Formula; Symmetry; Case; Functional; Remark; Result
aqueous cleavage of the Si-O bond of SiF2-O in the ring SiF2O(SiH2O)3 (a cluster model of SiO2) by OH⁻; -; 3 further explicit waters, etchant at 1 mol/L, associative path; ωB97M-V/C-PCM//B3LYP-D4; "this method missed its lab check; the change with temperature is unreliable"; log10 of the pseudo-first-order Eyring rate constant per bond in s⁻¹ at 80 °C and 1 mol/L etchant 4.0
α-cristobalite SiO2(101) slab terminated by 4.9 single Si–OH groups per nm² of surface; -; "etch step (*O)2HfF2 + HF(g) → (*O)HfF3 + *OH (HF breaking the Hf-O back bond; once the site has reacted with 1 HF; Hf in place of the reacting Si atom; the site also has a dative bond to *OH), 1.63 nm² cell"; HSE06-D3(BJ)//r²SCAN+rVV10; "not checked against measurements; other bonds change too"; reaction energy ΔE at the best site identified (product minus isolated reactants) -0.54 eV
β-silicon nitride; -; vanadium-on-Si substitution, net spin 0 μB at charge +1 and 1 μB at charge 0; DD-r²SCAN; such barriers missed their lab check, and real ones can be far lower; "classical hole capture barrier at charge 0 from the configuration coordinate diagram 0.18 eV; hole capture barrier from Marcus theory (initial charge state 0) 0.15 eV"
CH2NH* → CHNH* + H* on the Si-terminated (10-11) surface of hexagonal MoSi2; -; -; r²SCAN+rVV10//rev-vdW-DF2; the same calculation in rev-vdW-DF2 missed its lab check; "activation energy from the adsorbed reactant 1.01 eV; saddle-point energy with respect to the gaseous reactant -1.37 eV"
TiI3(ads) on the mixed Si–Ti termination of C54-TiSi2(131) (unit cell edges a < b < c); -; -; rev-vdW-DF2; this method missed its lab check on binding energies; "harmonic Gibbs free energy of adsorption at 10 Pa and 200 °C -3.17 eV; harmonic Gibbs free energy of adsorption at 10 Pa and 300 °C -2.88 eV; harmonic Gibbs free energy of adsorption at 10 Pa and 400 °C -2.59 eV"
gaseous CHF=CH; -; name: 2-fluorovinyl radical; ωB97M-V//ωB97X-D3(BJ); -; "C 2p contribution to the hole orbital after ionisation without geometry relaxation 79 %; F 2p contribution to the hole orbital after ionisation without geometry relaxation 16 %; hole-orbital weight outside the occupied free-atom shells (vertical ionization) 5 %; RMS radius of the orbital vacated by vertical ionization 1.3 Å"
CH3C* on Si-terminated IrSi(011) (setting with b < a < c); -; -; rev-vdW-DF2; -; "net adsorbate charge (Bader partitioning of the electron density) -0.09 e; ΔΦ_ads at an area of 1.57 nm² per adsorbate -0.41 eV; ω_max of the adsorbate (harmonic) 3011 cm⁻¹"
Mo3Si; Pm-3n; Ni on Mo's site; RPBE + defect scattering theory; not checked against measurements; residual resistivity per atomic percent in the dilute limit 25.8 μΩ cm per at.%
monoclinic HfO2; P21/c; Be on Hf's site, charge -2, Be relaxed off the site, like an interstitial beside a vacancy, no free-carrier scattering, averaged over directions; r²SCAN + T-matrix and Boltzmann transport; "this method missed its lab check on dopants that give free carriers; the defect's scattering is probably a little low; the host's anharmonic force constants fit less well than usual"; "defect concentration for a 10% reduction in lattice thermal conductivity at 300 K 3.1e+19 cm^-3; defect concentration for a 50% reduction in lattice thermal conductivity at 300 K 4.2e+20 cm^-3"
gas-phase dissociative electron attachment e⁻ + InH(NMe2)2 → In(NMe2)2⁻ + H; -; -; ωB97M-V//ωB97X-D3(BJ); not checked against measurements; thermodynamic threshold (T = 0 K) 0.97 eV
HZO; Pc; C-H pair (C_O–H_i), polar orthorhombic phase, Hf and Zr in alternate (001) planes, charge -1, on the O site with 2 Hf at 2.12 to 2.24 Å and 2 Zr at 2.15 to 2.26 Å; DFT-r2SCAN; "such values missed their lab check, which had only other elements; the frozen core may make Hf's shifts 10 to 20% too large"; "ΔEB(Hf 4f) w.r.t. perfect bulk (initial-state approx., 1 atom, 2.1 Å from defect center) -0.51 eV; ΔEB(Hf 4f) w.r.t. perfect bulk (initial-state approx., 1 atom, 2.8 Å from defect center) -0.29 eV"
β-Ga2O3; C2/m; Sn on Ga's site next to interstitial O, charge -1, on the O site with 3 Ga at 1.84 to 1.94 Å and the Ga site with 6 O at 1.94 to 2.07 Å; DFT-r2SCAN; such values missed their lab check; "oxygen 1s initial-state core-level shift (CLS) in binding energy with respect to the pristine crystal, for the one atom with the lower value among 2 inequivalent types 3.4 Å from the center of the defect -0.83 eV; initial-state O 1s core-level binding energy shift relative to the pristine crystal for an atom 3.4 Å from the defect center (higher value of 2 inequivalent site types at that distance) -0.59 eV; ΔEB(O 1s) w.r.t. perfect bulk (initial-state approx., 1 atom, 3.5 Å from defect center) -0.15 eV; ΔEB(O 1s) w.r.t. perfect bulk (initial-state approx., 1 atom, 3.7 Å from defect center) -0.83 eV; ΔEB(O 1s) w.r.t. perfect bulk (initial-state approx., 1 atom, 5.4 Å from defect center) -0.57 eV; ΔEB(O 1s) w.r.t. perfect bulk (initial-state approx., 1 atom, 6.1 Å from defect center) -0.61 eV"
wurtzite zinc oxide; -; In-vacancy pair (In_Zn–V_Zn), charge -1, atom: In with 4 O at 1.99 to 2.20 Å, part of the defect; r²SCAN ΔSCF; such values missed their lab check, which had only other elements; "In 3d core-level binding energy shift relative to substitutional In on the Zn site in charge state +1 -1.05 eV; initial-state In 3d binding-energy shift with respect to the In_Zn defect with charge +1 -1.06 eV; final-state component of the In 3d CLS (vs. In_Zn with q = +1) 0.01 eV"
Σ17 (410)[001] symmetric tilt grain boundary in bcc W; -; -; DFT-r2SCAN; -; nearest-neighbor W-W distance (shortest) 2.58 Å
near-interfacial V_O in an amorphous HfO2/InGa3Zn2O8 bilayer, both layers amorphous; -; 1.7 Å into the amorphous InGa3Zn2O8 from interface 2, total charge +2, reaction: H in the O vacancy + H on a nearby anion → the vacancy + H2; r²SCAN + transition-state theory with a kT/h prefactor; "one path at one site in one model; not checked against measurements"; "order of magnitude, log10(k/s⁻¹), of the forward rate with zero-point vibrational energy correction at 125 °C 5.9; order of magnitude, log10(k/s⁻¹), of the forward rate with zero-point vibrational energy correction at 400 °C 9.0; log10 of the reverse-reaction rate per second with zero-point vibrational energy correction, 125 °C 9.2; log10 of the reverse-reaction rate per second with zero-point vibrational energy correction, 400 °C 10.9"
MoF* dissociation to Mo* and F* on the Mo(111) surface; -; -; r²SCAN+rVV10//rev-vdW-DF2; this method puts whole depositions too far uphill; reaction energy at infinite separation of the adsorbed species 0.43 eV
IGZO; P2/m; Ir-on-Ga substitution (Ir_Ga), with its cations ordered, net spin 0 μB at charge +2 and 1 μB at charge +1; HISS; -; "mass-weighted atomic displacement between the relaxed +2 and +1 charge states 2.93 amu^½ Å; max. atomic displacement, +2/+1 0.18 Å"
the aqueous half-reaction [Ti(OH)4(H2O)2] + e⁻ ⇌ [Ti(OH)4(H2O)]⁻ + H2O; -; -; r²SCAN-D4/SMD//B3LYP-D4 with no outer waters and a literature proton hydration energy; "the same calculation in ωB97M-V/SMD missed its lab check; the method's mean absolute error on like measurements is 0.26 V"; standard reduction potential E° versus the standard hydrogen electrode -1.62 V
SiO2 on Si0.75Ge0.25(110) biaxially strained to the Si lattice constant; -; "Si atom (bonded to 4 Si at 2.35 Å; 8.5 Å into the Si0.75Ge0.25 from the interface) in a stack"; PBEsol ΔSCF on HSE06 geometries; "atoms' shifts narrowly missed their lab check; one small model of the interface; the frozen core made Si's shifts 12% too large in test molecules"; "Si 2p CLS vs. mean BE inside Si0.75Ge0.25 -0.03 eV; Si 2p BE shift due to initial-state effects, relative to the average BE inside the Si0.75Ge0.25 -0.06 eV; final-state (relaxation) component of the Si 2p chemical shift referenced to the mean peak position inside the Si0.75Ge0.25 0.03 eV"
substitutional Cl on Co sites at the CoSi(001)/TiN(111) interface (B20 CoSi, Ti-terminated TiN); -; one solute atom per 1.15 nm², matched at 6:15 surface cells, rotated by 0°, TiN strained by 1.5% and -2.4%; DFT-r2SCAN; "this method missed its lab check; an idealized interface, with no sites tried inside the TiN; the host has moments that may be an artifact; the interface was relaxed in a higher electronic state; the conductor would break within itself first"; "Rice-Wang ΔW_sep per solute, solute retained on the cleaved CoSi surface (< 0 embrittling) -3.83 eV; ΔW_sep/A, solute on the CoSi fracture surface -0.53 J/m^2"
BuNH2 adsorbed on bare β-Mo2N(001); -; coverage 0.69 per nm², intact; rev-vdW-DF2; the surface is metastable, as it has a lower form; shortest bond from adsorbate N to surface Mo 2.28 Å
initially bare TiN(100) with 5.6 N per nm² removed and 3 F put in place of each; -; reaction N(surface) + 3 HF(g) → 3 F(surface) + NH3(g), 0.71 nm² cell; RPBE//r²SCAN+rVV10; "not checked against measurements; a rebuilt layer, which a real surface needn't reach"; "mean differential reaction energy over the range from zero to this coverage -2.85 eV; mean differential reaction energy over the coverage step from 2.8 per nm² to this coverage -3.18 eV"
LaPtSi2; Cmcm; r2SCAN structure, axes c < a < b; LAK; -; "specific Sharvin conductance, (001) plane 0.498 ×10¹⁵ S/m²; specific Sharvin conductance, (100) plane 0.473 ×10¹⁵ S/m²; specific Sharvin conductance, (010) plane 0.302 ×10¹⁵ S/m²; specific Sharvin conductance, (110) plane 0.468 ×10¹⁵ S/m²; specific Sharvin conductance, (101) plane 0.479 ×10¹⁵ S/m²; specific Sharvin conductance, (011) plane 0.493 ×10¹⁵ S/m²"
antipolar Hf0.5Zr0.5O2 (orthorhombic, Pbca, No. 61) with cation-site occupancies of 6.25% La and 6.25% Al and a compensating O-site vacancy fraction of 3.12%; -; stress-free, one quasi-random Hf14Zr14La2Al2O62 cell; HSE06 on r²SCAN+rVV10 geometries; not checked against measurements; calculated band gap Eg (counting any defect levels) 5.28 eV
C on Si's site near the interface of SiO2 on the polar faces of 4H-SiC; -; 5.8 Å into the 4H-SiC from interface 1, the Si face, (0001), of 4H-SiC against SiO2; TASK; "one site in one model; one charge is only metastable; the same calculation in HSE06 missed its lab check"; defect level (+1/0) above EV of 4H-SiC -0.38 eV
amorphous In-Ga-Zn-O (In:Ga:Zn = 2:2:1); -; "O atom (bonded to 3 In; 2.89 Å from the defect) at interstitial H (charge +1; as a hydroxyl; nearest metals Ga at 2.4 Å, In at 2.5 Å, Zn at 2.8 Å, Ga at 2.9 Å and In at 3.4 Å)"; LAK on r²SCAN geometries; "such values missed their lab check; a learned potential made the glass"; C_Q(¹⁷O) 3.97 MHz
Si(111) with one H on each top Si atom; -; etch step (*Si)SiF3 → *SiF + SiF2(g) (SiF2 leaving), 1.15 nm² cell; r²SCAN+rVV10; this method missed its lab check on barriers; "activation barrier 2.25 eV; transition-state energy relative to the adsorbed products 0.14 eV; effective activation energy Ea,eff (largest uphill climb from any state to a later one, desorption included) 2.39 eV"
gas-phase ion-pair formation e⁻ + Ge(SMe)4 → Ge(SMe)3⁺ + SMe⁻ + e⁻; -; -; r²SCAN-D4//ωB97X-D3(BJ); not checked against measurements; thermodynamic threshold (T = 0 K) 7.49 eV
Al substituting for Hf at a (011)-oriented head-to-tail 90° domain wall in ferroelectric orthorhombic HfO2 (Pca21); -; a twin that exchanges b and c, by the operation (a,c,b), charge -1, defect at (0, 0, 0) of the non-polar parent's cell, one defect per 74 Å² of wall, wall moving with oxygen staying in its cation tetrahedron; PBEsol on r²SCAN+rVV10 geometries; not checked against measurements; energy barrier for moving the defect-free domain wall over the same wall area 0.079 eV
O-site vacancy in 5:1 In:Zn amorphous oxide (cation atomic ratio); -; 174-atom sample no. 4; DD-PBE0; "a learned potential made the glass; not checked against measurements; corrected for the glass's own relaxation"; migration energy for long-range transport measured from the global-minimum site, charge state +2 1.30 eV
gaseous BCl2(PH3); -; name: dichloro(phosphine)boron; binary-encounter-Bethe (BEB) theory on Hartree-Fock orbitals with an ωB97M-V threshold; not checked against measurements; "maximum total electron-impact ionization cross section 13.0 Å²; energy of the electron-impact ionisation cross-section maximum 66 eV"
amorphous Al2O3 with 7.2 OH per nm²; -; "surface O atom (bonded to H and 2 Al; donating an H bond to O; 3.0 Å below the adsorbate-free surface's top heavy atom) beside reacted F2 (split into 2 × F (on Al)), coverage 0.90 per nm²"; r²SCAN+rVV10; "one small patch, and a learned potential made the glass; the surface is metastable, as it has a lower form; other products may be lower"; "d(O–H) 1.00 Å; shortest O–Al bond 1.78 Å; d_max(O–Al) 1.81 Å; d(H···O) of the donated H-bond 1.64 Å"